First-principles data

* rhombohedral GaInO4Zn (R3m), point defect Sr_{Ga}: DD-RSH-CAM (remark: a lower state may be missing; this method missed its lab check on levels) zero phonon line (electron capture at charge 0) 2.41 eV, relaxation energy (electron capture at charge 0) 1.25 eV, mean phonon energy (electron capture at charge 0) 43 meV, lower bound on the Huang Rhys factor (electron capture at charge 0) 28.7, classical barrier to nonradiative capture (electron capture at charge 0) 0.27 eV, emission peak if radiative (electron capture at charge 0) 1.17 eV
* BF3 on O-precovered Ir(111) (quarter monolayer, fcc hollows, 2×2 periodicity), molecular adsorbate, areal density 0.98 nm⁻²: rev-vdW-DF2 (remark: not checked against measurements; a bond of the surface opens) adsorption energy (negative if bound) -0.27 eV
* clean strained Si(001)-(2×1), ε∥ = −1.5%, reaction SiHCl3(g) → SiHCl2* + Cl* (dissociative adsorption; the two halves go to the two atoms of one dimer) at whichever two nearby dimer atoms give the lowest path (bare Si and bare Si), 2.29 nm² simulation cell: transition-state theory on rev-vdW-DF2//r2SCAN+rVV10 (remark: r2SCAN+rVV10 missed its lab check on barriers) log10 of the rate of crossing the barrier in s⁻¹ (from the gas at 1 Torr, per free site, 400 °C) 2.1, log10 of the rate of crossing the barrier in s⁻¹ (from the gas at 1 Torr, per free site, 600 °C) 1.9, log10 of the rate of crossing the barrier in s⁻¹ (from the gas at 1 Torr, per free site, 800 °C) 1.9, log10 of the rate of crossing the barrier in s⁻¹ (from the gas at 1 Torr, per free site, 1000 °C) 1.8, log10 of the rate constant of crossing the barrier in s⁻¹ (from the adsorbed state, 400 °C) 10.5, log10 of the rate constant of crossing the barrier in s⁻¹ (from the adsorbed state, 600 °C) 10.8
* gaseous Pt(CH3C(O)CHC(CH2)O)(acac), acac: acetylacetonate: ωB97X-D3(BJ) dipole moment 0.32 D
* elementary step RhO(CH2CHCHCH2)* + * → RhO* + CH2CHCHCH2* on Rh(211): harmonic transition-state theory on r2SCAN+rVV10//rev-vdW-DF2 (remark: the same calculation in rev-vdW-DF2 missed its lab check on barriers; the slab's lower magnetic state isn't used) log10 of the forward rate constant in s⁻¹ (200 °C) 8.8, log10 of the forward rate constant in s⁻¹ (300 °C) 9.6, log10 of the forward rate constant in s⁻¹ (400 °C) 10.2, log10 of the backward rate constant in s⁻¹ (300 °C, per site at unit coverages) 5.1
* single Co atom adsorbed on clean TiN(111) with Ti as the outermost layer, non-reacted adsorption configuration: r2SCAN+rVV10 (remark: this method missed its lab check; the slab's magnetism may be an artefact) binding energy against the free atom (positive if bound) 4.17 eV
* bare RuAl(110), Ta atom (bonded to 5 F, and to 2 Ru and Al of the surface) of intact adsorbed TaF5, coverage 1.00 per nm²: r2SCAN ΔSCF on r2SCAN+rVV10 geometries (remark: its lab check passed, but had no case like this; its calibration, in a metal, may not carry over; less sure for a transition metal in a compound) core-level Ta 4f7/2 binding energy (from the Fermi level, calibrated to one measured line) 25.43 eV
* amorphous Al2O3 with 7.2 OH/nm², reaction O-H* + MoO2Cl2 → O-MoO2Cl* + HCl at a full inhibitor layer of aniline (bound by aniline + OH* → C6H6N* + H2O; 4.5 per nm²), less one molecule per cell,, 1.11 nm² periodic slab model: r2SCAN+rVV10 (remark: not checked against measurements; a structure isn't fully relaxed; one patch of a glass that a learned potential made; the slab has a lower form) reaction energy (from the separated reactants to the separated products) 0.13 eV
* reaction of [MoOF3(H2O)2] with HF in water to give [MoOF3(HF)(H2O)] and H2O: r2SCAN-D4/SMD//B3LYP-D4 with no outer waters (remark: not checked against measurements, and ωB97M-V/SMD's mean absolute error on binding constants is 8.1 log units) log10 of the equilibrium constant at 25 °C -4.7
* amorphous SiO2 with 4.1 OH/nm², reaction O-H* + HfCpCl3 → O-HfCl3* + CpH (HfCpCl3 = trichloro(cyclopentadienyl)hafnium), 1.45 nm² periodic slab model: ωB97M-V//r2SCAN+rVV10 (remark: r2SCAN+rVV10 missed its lab check on barriers; one patch of a glass that a learned potential made; the reference surface relaxed to a lower form; the slab has a lower form) transition-state energy (relative to the separated reactants) 0.12 eV
* rock salt-type Al0.67Sc0.33N:Ga (8.33% of cations), stress-free, Al28Sc16Ga4N48 SQS supercell, one configuration: r2SCAN+rVV10 mean Bader charge of Al 2.52 e, mean Bader charge of Sc 1.90 e, mean Bader charge of Ga 1.72 e, mean Bader charge of N -2.25 e
* one W atom filling a single Si vacancy 3.0 Å beneath the Co/Si-terminated (100) facet of CoSi: BEEF-vdW on rescaled rev-vdW-DF2 geometries (remark: the same calculation in rev-vdW-DF2 missed its lab check on pure metals) segregation energy (from the like site 4.4 Å deep, negative if this site is favored) -0.05 eV
* Ni5Al3 (Cmmm), interstitial Al, with the a axis shorter than b: r2SCAN (remark: this method missed its lab check on diffusion in compounds; its lowest form is Al on Ni's site plus Ni interstitial; a lower path may exist) migration barrier (along a) 1.08 eV, activation energy of diffusion, formation plus migration (along a, stoichiometric crystal at 300 °C) 5.15 eV, migration barrier counted from the lowest metastable state on its path (along a) 0.61 eV, saddle-point energy relative to the unreconstructed defect (along a) 0.60 eV, migration barrier (along b) 1.51 eV, activation energy of diffusion, formation plus migration (along b, stoichiometric crystal at 300 °C) 5.59 eV
* gas-phase DEA channel TiF4(OH2) + e⁻ → TiF4⁻ + H2O: B2GP-PLYP-D3(BJ)//ωB97X-D3(BJ) (remark: not checked against measurements) thermochemical threshold energy at 0 K -1.15 eV
* the gas-phase dissociation MoCl2Br3⁻ → MoCl2Br2 + Br⁻: ωB97M-V//ωB97X-D3(BJ) (remark: not checked against measurements) dissociation energy at 0 K 2.20 eV
* rhombohedral In2Li3 (R-3m), r2SCAN-relaxed structure: r2SCAN+SOC ballistic conductance per area (across the (0001) plane) 0.367 ×10¹⁵ S/m², ballistic conductance per area (across the (10-10) plane) 0.456 ×10¹⁵ S/m², ballistic conductance per area (across the (11-20) plane) 0.457 ×10¹⁵ S/m², ballistic conductance per area (across the (10-11) plane) 0.437 ×10¹⁵ S/m²
* diamond-cubic Ge (Fd-3m), Cr on Ge's site: HSE06 (remark: an unsure finite-size correction; unreliable, as a larger cell changes the relaxation energy greatly; this method missed its lab check on levels) mean phonon energy (electron capture at charge 0) 20 meV
* gas-phase reaction ZrCl4(OH2) → ZrCl4 + H2O: PBE0-D3(BJ) Zr-O distance to the leaving ligand in the reactant 2.374 Å, total Wiberg-Mayer bond order to the leaving ligand 0.26, relaxed force constant of the bond that breaks 59 N/m, Bader charge on the leaving ligand in the reactant 0.04 e, electronic dissociation energy to unrelaxed fragments 91 kJ/mol
* the reaction Ni(PF3)2* → Ni(PF3)* + PF3* on Ni/Si-terminated NiSi(111): RPBE//rev-vdW-DF2 activation barrier from the adsorbed reactant 0.44 eV
* Ta-O bond breaking by NH3(aq) in Ta2O5 modeled as a TaO(OH)2-OTaO(OH)2 cluster, 3 additional explicit waters, etchant concentration 1 mol/L, via initial coordination of the entering group to the metal: ωB97M-V/SMD//B3LYP-D4 (remark: this method missed its lab check; the change with temperature is unreliable; the metal has fewer neighbors than in many solids, so may react far more easily than its film; the metal may hold too few waters; ωB97M-V's barriers on metals are below measured ones; forms with a further bridge, which can be much lower, were left out) Gibbs energy barrier at 80 °C (largest rise from the reactants or any minimum reached first) 68.5 kJ/mol, log10 of the Eyring rate per bond in s⁻¹ (80 °C, 1 mol/L of etchant) 2.7
* surface step N(CH3)2* + NH3* → HN(CH3)2* + NH2* on the Hf/N-terminated (100) face of HfN: rev-vdW-DF2 (remark: the program warned about an electronic state) N-H distance in the transition state (breaking bond) 1.31 Å, N-H distance in the transition state (forming bond) 1.33 Å, magnitude of the transition state's imaginary frequency (rigid slab) 978 cm-1, net Bader charge on the adsorbate in the transition state -0.73 e, zero-point correction to the forward barrier -0.08 eV
* a regular Hf-O bond near the interface of amorphous HfO2 on amorphous InGa3Zn2O8, 1.6 Å into the amorphous HfO2 from interface 2, total charge 0, reaction: Hf-O + HF → Hf-F + H-O: HSE06 (remark: one path at one site in one model; the start was held apart, and is no minimum; a doubtful saddle; no saddle lies above both ends; more than one step, with one saddle converged; not checked against measurements) forward barrier 0.00 eV
* monoclinic O2Zr, point defect Nb_{Zr}, charge +1, atom: Zr with 7 O at 2.05 to 2.24 Å, 3.9 Å from the defect: r2SCAN Bader charge of Zr (ground state) 2.67 e, change in the Bader charge of Zr (from the perfect crystal) 0.01 e
* orthorhombic Si2Ti (Fddd), C54-type structure, setting with b < a < c, [010] tensile loading, remaining stresses relaxed to zero: r2SCAN transverse strain (along [100], at 15% tensile strain) 0.1 %, transverse strain (along [100], at 17.5% tensile strain) 0.3 %, transverse strain (along [100], at 20% tensile strain) 0.1 %, transverse strain (along [100], at 22.5% tensile strain) 0.0 %
* non-crystalline In–Ga–Zn oxide with [In]:[Ga]:[Zn] = 1:1:2, O vacancy (charge +1; the missing O was bonded to 1 In and 2 Ga; nearest metals Ga at 1.8 Å, Ga at 1.8 Å, In at 2.3 Å, Zn at 3.1 Å and Ga at 3.4 Å): HSE06 (remark: not checked against measurements; a learned potential made the glass) energy relative to the mean of the two neighbouring charge states (positive if this form is never stable) 0.97 eV
* gas-phase dissociative electron attachment e⁻ + MoCl4(OMe) → MoCl4⁻ + OCH3: ωB97M-V//ωB97X-D3(BJ) (remark: not checked against measurements) thermochemical threshold energy at 0 K -0.81 eV
* clean Cu(111) surface, reaction HfCp2Cl2 → Hf(C5H5)Cl2* + C5H5* (HfCp2Cl2 = dichlorobis(cyclopentadienyl)hafnium), 0.88 nm² periodic slab model: r2SCAN+rVV10 (remark: not checked against measurements) reaction energy (from the separated reactants to the adsorbed products) -1.23 eV
* trigonal Al3Pt2 (P-3m1), point defect Al_{i}: RPBE (remark: not checked against measurements) effective formation energy (stoichiometric crystal at 300 °C) 1.36 eV
* AlI3(a) → AlI2(a) + I(a) on the Al-terminated (110) face of Al3Ti: RPBE//rev-vdW-DF2 (remark: it probably has a faster way to split) activation barrier from the adsorbed reactant 0.00 eV, energy of the transition state relative to the gas-phase reactant -1.35 eV
* layered hexagonal (held flat) AlN with In on 16.7% of the cation sites, clamped to the wurtzite phase's (0001) plane at 0% biaxial strain, one quasi-random Al40In8N48 cell: r2SCAN (remark: not checked against measurements) energy relative to the wurtzite film 509.8 meV per formula unit
* gaseous SnOI, name: iodooxotin: ωB97M-V//ωB97X-D3(BJ) (remark: not checked against measurements) vertical ionization energy 9.51 eV, adiabatic ionization energy (the cation is rearranged) 7.59 eV, adiabatic electron affinity 3.29 eV
* [Ru(C6H4NO2)(H2O)4]2+ cation in aqueous media, octahedral, doublet, ligand bound by 1 carboxyl O and 1 ring N; ligand, in any protonation state: picolinate: ωB97M-V/SMD//B3LYP-D4 with no outer waters Wiberg bond order from Ru to the ligand's carboxyl O 0.55, Wiberg bond order from Ru to the ligand's ring N 0.48, lowest Wiberg bond order from Ru to water 0.27, highest Wiberg bond order from Ru to water 0.39